Simulation summary

Compound; Space group; Case; Theory; Remark; Result
ordered Si0.5Ge0.25Sn0.25; Pmma; +1.6% uniaxial deformation along [100], cell otherwise fixed; DFT (LDA); -; "DOS within ~0.2 eV of EF 0.102 states/eV per atom; strain energy per atom 2.220 meV per atom; uniaxial stress (tension positive) 1.877 GPa"
ordered Si2.5Ge0.5C2; R3m; -; r2SCAN+rVV10; doubtful: the cells may differ in a second way, such as a distortion that only some of them made, so their differences needn't come from the stated change; DOS within ~0.2 eV of EF 0.157 states/eV per atom